crystal  case  method  remark  log10 of the lowest-barrier hop's rate per second (charge 0, O2 moves to another place, at 100 °C)  log10 of the lowest-barrier hop's rate per second (charge 0, O2 moves to another place, at 250 °C)  log10 of the lowest-barrier hop's rate per second (charge 0, O2 moves to another place, at 400 °C)
interstitial O2 molecule in InGaZnO4 (amorphous, 270 K/ps cooling)  mean over near-void sites  HSE06 (relaxed in HSE06) + transition-state theory with r²SCAN prefactors  a learned potential made the glass; not checked against measurements; it may sooner change its charge at most sites; a lower hop is often missed; one hop doesn't show how mobile it is  -9.7  -3.5  -0.1